* monoclinic zirconia, substitutional C on the O site complexed with substitutional N on the O site (CO–NO), charge +1, on the O site with 3 Zr at 2.05 to 2.16 Å, atom: Zr with 5 O at 2.11 to 2.18 Å, 1 N at 2.15 Å and 1 C at 2.34 Å, 2.2 Å from the defect: PBEsol ΔSCF on r²SCAN geometries (remark: such values missed their lab check, which had only other elements; less sure, as charge may have moved towards the hole) core-level Zr 3d binding-energy shift (relative to the perfect crystal) -0.55 eV
* HfZrO4 (Pc), F on O's site, polar orthorhombic phase, Hf and Zr in alternate (001) planes, charge -1, on the O site with 2 Zr at 2.03 to 2.16 Å and 1 Hf at 2.13 Å, atom: Zr with 6 O at 2.09 to 2.51 Å and 1 F at 2.21 Å, 2.2 Å from the defect: PBEsol ΔSCF on r²SCAN geometries (remark: such values missed their lab check, which had only other elements) core-level Zr 3d binding-energy shift (relative to the perfect crystal) -1.45 eV
* orthorhombic Hf0.5Zr0.5O2(100) on amorphous SiO2, Zr atom (bonded to 6 O at 2.03 to 2.29 Å and 1 H at 2.15 Å; bonded to the added H; 1.1 Å into the orthorhombic Hf0.5Zr0.5O2 from the interface) at interstitial H (charge -1; 0.4 Å into the amorphous SiO2 from the interface) in a stack: HSE06 ΔSCF (remark: atoms' shifts narrowly missed their lab check; one small model of the interface; the alloy is an ordered stand-in) core-level Zr 3d binding-energy shift (relative to the same atom without the defect) -0.43 eV